Computed values

Compound	Symmetry	System	Method	Remark	Result
Y2CoPdC	P4/mmm	-1% biaxial strain in the (001) plane	PBEsol+DMFT	-	calculated bandgap 0.00 eV
AgCuAl2O4	P-6m2	-	AK13	doubtful	direction-averaged hole mass m_h (harmonic mean) 6.978 m0
Sr2VS4	I4/mmm	-	PBEsol+DMFT	-	calculated bandgap 0.00 eV
Zr6CN5	C2/m	+2% uniaxial strain along [010], other dimensions held	revTPSS	-	mean density of states in a window of roughly ±0.4 eV centred on E_F 0.291 states/eV per atom
Ag2CdGeS3Te	Pc	-	HSE06	-	total-energy difference E − E(ordered Cm) -1.479 meV per atom
Fe9ScY2	R-3m	-	SevenNet-0 (machine-learned potential)	-	Hill-averaged shear modulus G_H 42.37 GPa; VRH Young's modulus 110.7 GPa; stiffness matrix element C11 157.8 GPa; stiffness matrix element C12 65.78 GPa; stiffness matrix element C13 64.49 GPa; stiffness matrix element C33 153.8 GPa
Cr3As	Pm-3n	-	PBEsol	-	mean density of states in a window of roughly ±0.2 eV centred on E_F 0.794 states/eV per atom
Ba2KRbSb2	P-6m2	-	HSE06	doubtful: it includes the strain energy of another functional's geometry	formation energy per atom -0.92 eV atom⁻¹